{"formula": "amorphous form of InGaZnO₄", "case": "Zn atom (neighbours O at 1.94, 1.96 and 2.01 Å; H at 1.62 Å; nearest metal Zn at 2.99 Å; 1.62 Å from the defect) at interstitial H (charge -1; as H on metal; nearest metals Zn at 1.6 Å, Zn at 1.8 Å, Ga at 2.6 Å, Zn at 2.7 Å and In at 3.2 Å)", "xc": "HSE06 ΔSCF on r2SCAN geometries", "remark": "not checked against measurements; a learned potential made the glass; usually not the lowest form at this charge; without the cell's charged background, about 0.2 eV higher per unit of positive charge", "Zn 2p XPS binding energy shift vs. the mean over Zn atoms in the defect-free film [eV]": -0.54}
{"formula": "amorphous phase of In-Ga-Zn-O with 5:1:6 cation stoichiometry", "case": "Zn atom (neighbours O at 1.87, 2.01, 2.03 and 2.12 Å; nearest metal Zn at 2.83 Å; 2.14 Å from the defect) at an O vacancy (charge +2; the missing O was bonded to 2 In and 1 Zn; nearest metals Zn at 2.1 Å, In at 2.4 Å, In at 2.4 Å, Zn at 3.0 Å and In at 3.3 Å)", "xc": "HSE06 ΔSCF on r2SCAN geometries", "remark": "not checked against measurements; a learned potential made the glass; includes a lasting rearrangement of the glass; without the cell's charged background, about 0.2 eV higher per unit of positive charge", "Zn 2p XPS binding energy shift vs. the mean over Zn atoms in the defect-free film [eV]": 0.31}
{"formula": "amorphous phase of In-Ga-Zn-O with 1:1:4 cation stoichiometry", "case": "Zn atom (with a share of the trapped electrons; neighbours O at 1.96, 2.09 and 2.19 Å; nearest metal Ga at 2.57 Å; 1.72 Å from the defect) at an O vacancy (charge 0; the missing O was bonded to 1 In, 1 Ga and 2 Zn; nearest metals Ga at 1.6 Å, Zn at 1.7 Å, In at 2.4 Å, Zn at 2.6 Å and Zn at 3.3 Å)", "xc": "HSE06 ΔSCF on r2SCAN geometries", "remark": "not checked against measurements; a learned potential made the glass", "Zn 2p XPS binding energy shift vs. the mean over Zn atoms in the defect-free film [eV]": 0.34}
{"formula": "amorphous In-Zn oxide (In:Zn = 1:3)", "case": "metal atom (of those within 4 Å) whose 1s level changes most at interstitial H (charge +1)", "xc": "LAK ΔSCF on r2SCAN geometries", "remark": "not checked against measurements; a learned potential made the glass; without the cell's charged background, about 0.2 eV higher per unit of positive charge; some sites include a lasting rearrangement of the glass", "mean Zn 2p core-level binding-energy shift over 15 Zn sites (relative to the Zn mean in the defect-free film) [eV]": 0.20, "lowest shift in Zn 2p core-electron binding energy (ΔCEBE) among 15 zinc sites, measured from the zinc mean in the defect-free film [eV]": -0.37, "highest zinc 2p binding-energy shift among the 15 sites occupied by zinc, with that element's mean in the defect-free film taken as zero [eV]": 0.97}
{"formula": "amorphous gallium zinc oxide with an atomic Ga:Zn ratio of 5:1", "case": "Zn atom (neighbours O at 1.90, 1.96, 1.97, 2.13 and 2.29 Å; nearest metal Ga at 3.16 Å), defect-free, melt-quenched sample 2", "xc": "HSE06 ΔSCF on r2SCAN geometries", "remark": "not checked against measurements; a learned potential made the glass", "Zn 2p XPS binding energy shift vs. the mean over Zn atoms in the defect-free film [eV]": -0.46}
{"formula": "amorphous phase of In-Ga-Zn-O with 2:1:2 cation stoichiometry", "case": "metal with a share of the trapped electrons at an O vacancy (charge 0)", "xc": "HSE06 ΔSCF on r2SCAN geometries", "remark": "not checked against measurements; a learned potential made the glass; some sites may ionize in a larger cell", "mean Zn 2p core-level binding-energy shift over 7 Zn sites (relative to the Zn mean in the defect-free film) [eV]": 0.03, "lowest shift in Zn 2p core-electron binding energy (ΔCEBE) among 7 zinc sites, measured from the zinc mean in the defect-free film [eV]": -0.29, "highest zinc 2p binding-energy shift among the 7 sites occupied by zinc, with that element's mean in the defect-free film taken as zero [eV]": 0.32, "Zn 2p binding energy shift scatter (1σ, 7 sites where the selected atom is Zn) [eV]": 0.24}
{"formula": "amorphous Ga-Zn oxide (Ga:Zn = 1:5)", "case": "Zn atom (with a share of the trapped electrons; neighbours O at 2.00, 2.00 and 2.18 Å; nearest metal Zn at 2.41 Å; 2.6 Å from the defect) at interstitial H (charge -1; as a hydroxyl; nearest metals Zn at 2.5 Å, Zn at 2.5 Å, Zn at 2.6 Å, Zn at 2.6 Å and Zn at 3.1 Å)", "xc": "LAK ΔSCF on r2SCAN geometries", "remark": "not checked against measurements; a learned potential made the glass; metals trap two of the electrons, and in HSE06 such forms are almost never as stable as charge +1; includes a lasting rearrangement of the glass; without the cell's charged background, about 0.2 eV higher per unit of positive charge", "Zn 2p XPS binding energy shift vs. the mean over Zn atoms in the defect-free film [eV]": -0.33}
{"formula": "amorphous gallium zinc oxide with an atomic Ga:Zn ratio of 2:1", "case": "Zn atom (neighbours O at 1.99, 2.02, 2.03, 2.16 and 2.16 Å; nearest metal Ga at 3.02 Å), defect-free, melt-quenched sample 1", "xc": "LAK ΔSCF on r2SCAN geometries", "remark": "not checked against measurements; a learned potential made the glass", "Zn 2p XPS binding energy shift vs. the mean over Zn atoms in the defect-free film [eV]": -0.04}
{"formula": "amorphous phase of In-Ga-Zn-O with 1:3:6 cation stoichiometry", "case": "Zn atom (with a share of the trapped electrons; neighbours O at 1.93, 2.05 and 2.06 Å; nearest metal Zn at 2.50 Å; 3.02 Å from the defect) at interstitial H (charge -1; as a hydroxyl; nearest metals Ga at 2.3 Å, Zn at 2.4 Å, Zn at 2.5 Å, Zn at 2.6 Å and Zn at 2.6 Å)", "xc": "r2SCAN ΔSCF", "remark": "not checked against measurements; a learned potential made the glass; metals trap two of the electrons, and in HSE06 such forms are almost never as stable as charge +1; includes a lasting rearrangement of the glass; without the cell's charged background, about 0.2 eV higher per unit of positive charge", "Zn 2p XPS binding energy shift vs. the mean over Zn atoms in the defect-free film [eV]": 0.08}
{"formula": "HfO₂ on InGa₃Zn₂O₈ (both amorphous)", "case": "Zn atom (bonded to 4 O at 1.88 to 2.13 Å; 2.2 Å from the defect's centre; 4.3 Å into the amorphous InGa3Zn2O8 from the interface) at an O vacancy (charge +2; 2.5 Å into the amorphous InGa3Zn2O8 from the interface) in a stack", "xc": "PBEsol ΔSCF on HSE06 geometries", "remark": "atoms' shifts narrowly missed their lab check; one small model of the interface; includes a wider rearrangement of the stack", "ΔBE(Zn 2p) vs. the interior mean of defect-free amorphous InGa₃Zn₂O₈ [eV]": 0.94, "Zn 2p ΔBE (initial-state part, ref. mean BE inside a-InGa₃Zn₂O₈ without the defect) [eV]": 1.08, "final-state term in ΔE_B(Zn 2p), taking the interior mean of the defect-free amorphous InGa₃Zn₂O₈ as zero [eV]": -0.14}
{"formula": "amorphous indium zinc oxide with an atomic In:Zn ratio of 1:2", "case": "Zn atom (neighbours O at 1.85, 1.88 and 1.95 Å; nearest metal Zn at 2.90 Å; 2.43 Å from the defect) at an O vacancy (charge +2; the missing O was bonded to 2 In and 2 Zn; nearest metals In at 2.2 Å, Zn at 2.3 Å, Zn at 2.4 Å, In at 2.6 Å and Zn at 3.4 Å)", "xc": "r2SCAN ΔSCF", "remark": "not checked against measurements; a learned potential made the glass; includes a lasting rearrangement of the glass; without the cell's charged background, about 0.2 eV higher per unit of positive charge", "Zn 2p XPS binding energy shift vs. the mean over Zn atoms in the defect-free film [eV]": 1.12}
{"formula": "amorphous phase of In-Ga-Zn-O with 4:2:3 cation stoichiometry", "case": "Zn atom (neighbours O at 1.98, 2.00 and 2.12 Å; H at 1.62 Å; nearest metal In at 3.02 Å; 1.62 Å from the defect) at an O vacancy holding one H (charge +1; as H on metal; the missing O was bonded to 3 In and 1 Zn; nearest metals In at 1.9 Å, Zn at 2.0 Å, In at 2.5 Å, In at 3.1 Å and Zn at 3.5 Å)", "xc": "LAK ΔSCF on r2SCAN geometries", "remark": "not checked against measurements; a learned potential made the glass; without the cell's charged background, about 0.2 eV higher per unit of positive charge", "Zn 2p XPS binding energy shift vs. the mean over Zn atoms in the defect-free film [eV]": 0.51}